Simulation summary

At the r²SCAN+rVV10 with HSE06 band edges level, a ZnSe(110)/Sr2Ta2O7(010) stack shows a valence band lineup (ZnSe measured from Sr2Ta2O7) of 2.68 eV and a conduction band lineup (ZnSe measured from Sr2Ta2O7) of 0.660 eV.
At the r²SCAN+rVV10 with HSE06 band edges level, a CsPbCl3(110)/CuInS2(110) stack shows a valence band lineup (CsPbCl3 measured from CuInS2) of -0.435 eV and a conduction band lineup (CsPbCl3 measured from CuInS2) of -0.0714 eV.
At the r²SCAN+rVV10 with HSE06 band edges level, P42/nmc Zn3P2(001) on I-42d MgGeP2(001) shows a valence band lineup (Zn3P2 measured from MgGeP2) of 0.205 eV and a conduction band lineup (Zn3P2 measured from MgGeP2) of -0.709 eV.
According to r²SCAN+rVV10 with HSE06 band edges, I41/amd GdVO4(110) on I4/mmm Ba2HfS4(001) (remark: 4f levels left out) has a valence band lineup (GdVO4 measured from Ba2HfS4) of -2.37 eV and a conduction band lineup (GdVO4 measured from Ba2HfS4) of 0.462 eV.
At the r²SCAN+rVV10 with HSE06 band edges level, Fd-3m ZnAl2O4(100) on Fd-3m Si(110), fit 3 shows a valence band lineup (ZnAl2O4 measured from Si) of -3.71 eV and a conduction band lineup (ZnAl2O4 measured from Si) of 1.22 eV.
At the r²SCAN+rVV10 with HSE06 band edges level, a Mg2Si(110)/ZrGeTe4(010) stack, coincidence cell 2 shows a valence band lineup (Mg2Si measured from ZrGeTe4) of -0.316 eV and a conduction band lineup (Mg2Si measured from ZrGeTe4) of -0.417 eV.
At the r²SCAN+rVV10 with HSE06 band edges level, an AlGaN2(010) [wurtzite (10-10)]/CaH2(001) stack shows a valence band lineup (AlGaN2 measured from CaH2) of -0.648 eV and a conduction band lineup (AlGaN2 measured from CaH2) of -0.389 eV.
According to r²SCAN+rVV10 with HSE06 band edges, a CaGe2O5(100)/YOF(01-12) stack, coincidence cell 2 has a valence band lineup (CaGe2O5 measured from YOF) of -0.722 eV and a conduction band lineup (CaGe2O5 measured from YOF) of -2.71 eV.
According to r²SCAN+rVV10 with HSE06 band edges, an AgSbF6(100)/PrBr3(11-20) stack (remark: 4f levels left out) has a valence band lineup (AgSbF6 measured from PrBr3) of 0.626 eV and a conduction band lineup (AgSbF6 measured from PrBr3) of -0.347 eV.
At the r²SCAN+rVV10 with HSE06 band edges level, F-43m GaSb(110) on P42/ncm AuBr(001) shows a valence band lineup (GaSb measured from AuBr) of 1.37 eV and a conduction band lineup (GaSb measured from AuBr) of -0.514 eV.
According to r²SCAN+rVV10 with HSE06 band edges, a Si3Ge(112) [diamond structure (110)]/Y2O3(110) stack has a valence band lineup (Si3Ge measured from Y2O3) of 3.62 eV and a conduction band lineup (Si3Ge measured from Y2O3) of -1.24 eV.
According to r²SCAN+rVV10 with HSE06 band edges, P4/nmm AgLaOS(001) on I4mm BaSrTi2O6(110) [perovskite (100)] has a valence band lineup (AgLaOS measured from BaSrTi2O6) of 1.63 eV and a conduction band lineup (AgLaOS measured from BaSrTi2O6) of 0.719 eV.
According to r²SCAN+rVV10 with HSE06 band edges, a Mg2Si(111)/Na2S(111) stack has a valence band lineup (Mg2Si measured from Na2S) of 2.84 eV and a conduction band lineup (Mg2Si measured from Na2S) of -0.204 eV.
According to r²SCAN+rVV10 with HSE06 band edges, a SiGe(110)/Ba3As2O8(01-12) stack has a valence band lineup (SiGe measured from Ba3As2O8) of 2.92 eV and a conduction band lineup (SiGe measured from Ba3As2O8) of -2.34 eV.
According to r²SCAN+rVV10 with HSE06 band edges, a rhombohedral GeTe(11-20)/hexagonal BN(0001) stack has a valence band lineup (GeTe measured from BN) of 2.14 eV and a conduction band lineup (GeTe measured from BN) of -2.67 eV.
At the r²SCAN+rVV10 with HSE06 band edges level, a NaInSe2(10-14)/Zn2SnO4(100) [spinel (110)] stack, coincidence cell 2 shows a valence band lineup (NaInSe2 measured from Zn2SnO4) of 2.09 eV and a conduction band lineup (NaInSe2 measured from Zn2SnO4) of 1.05 eV.
At the r²SCAN+rVV10 with HSE06 band edges level, a CaMnO3(010)/Ba2ZnBi2(010) stack shows a valence band lineup (CaMnO3 measured from Ba2ZnBi2) of -2.39 eV and a conduction band lineup (CaMnO3 measured from Ba2ZnBi2) of -0.515 eV.
According to r²SCAN+rVV10 with HSE06 band edges, a Ca3SiO(100)/AlGaAs2(100) [zincblende (110)] stack has a valence band lineup (Ca3SiO measured from AlGaAs2) of 0.742 eV and a conduction band lineup (Ca3SiO measured from AlGaAs2) of -0.454 eV.
At the r²SCAN+rVV10 with HSE06 band edges level, a GaAs(110)/Ba2MgWO6(110) stack shows a valence band lineup (GaAs measured from Ba2MgWO6) of 3.21 eV and a conduction band lineup (GaAs measured from Ba2MgWO6) of 0.224 eV.
At the r²SCAN+rVV10 with HSE06 band edges level, a ZrGeO4(001)/SrTe(100) stack shows a valence band lineup (ZrGeO4 measured from SrTe) of -3.70 eV and a conduction band lineup (ZrGeO4 measured from SrTe) of -0.0760 eV.
According to r²SCAN+rVV10 with HSE06 band edges, a PbSe(100)/GeSb2Te4(0001) stack, coincidence cell 2 has a valence band lineup (PbSe measured from GeSb2Te4) of 0.111 eV and a conduction band lineup (PbSe measured from GeSb2Te4) of 0.194 eV.
At the r²SCAN+rVV10 with HSE06 band edges level, a Li2O(111)/hexagonal MoTe2(0001) stack shows a valence band lineup (Li2O measured from MoTe2) of 0.0518 eV and a conduction band lineup (Li2O measured from MoTe2) of 5.51 eV.
According to r²SCAN+rVV10 with HSE06 band edges, a Ga2AsP(100) [zincblende (110)]/RbYS2(11-20) stack has a valence band lineup (Ga2AsP measured from RbYS2) of 1.59 eV and a conduction band lineup (Ga2AsP measured from RbYS2) of 0.126 eV.
According to r²SCAN+rVV10 with HSE06 band edges, Pnma PrScO3(100) on P-4m2 Si3Ge(112) [diamond structure (110)] (remark: 4f levels left out) has a valence band lineup (PrScO3 measured from Si3Ge) of -3.64 eV and a conduction band lineup (PrScO3 measured from Si3Ge) of 1.60 eV.